First-principles data

When BCo (space group P6_3/mmc) is calculated with AM05, the density of states within about 0.2 eV of the Fermi energy is 0.196 states/eV per atom and the mean carrier speed at the Fermi energy is 5.366 10⁵ m/s.
We ran DFT-HSE06 on AsBa3H3Mg3P2 (space group R3) and found that its calculated band gap is 2.54 eV.
We ran PET-OMat-S (machine-learned potential) on CaIrLa2 (space group R3m) (external pressure of 6 GPa) and found that its lowest zone-center optical phonon frequency (negative if imaginary) is 76.64 cm⁻¹.
When NTi2Zn (space group P6_3/mmc) is calculated with DFT-r2SCAN, the electrical resistivity at 300 K is 35.2 micro-ohm cm.
When GeSeY2 (space group R-3m) is calculated with DFT-r2SCAN, the lattice parameter a is 4.131 Å, the cell length c is 20.39 Å, the crystallographic density Dx is 5.444 g/cm^3, the nearest-neighbor distance averaged over all atoms is 2.900 Å and the mean bond length at the Se site for 6-fold coordination is 2.989 Å.
When AuRh3Zn2 (space group P4/mmm) is calculated with HISS, the calculated band gap is 0.00 eV.
We ran DFT-r2SCAN on P2Te5 (space group Fdd2) (remark: doubtful: it relaxed to a cell whose proportions differ from the given one's by over 8%) and found that its ⟨ε∞⟩ is 6.819 and its isotropically averaged refractive index n(λ → ∞) is 2.611.
When AuCa2P (space group Fm-3m) is calculated with DFT-PBEsol, the Poisson's ratio from the Hill-averaged bulk and shear moduli is 0.256, the vL (polycrystal) is 4.291 km s⁻¹, the speed of sound (shear waves, polycrystal) is 2.457 km s⁻¹ and the elastic-constant Debye temperature TD is 290.8 K.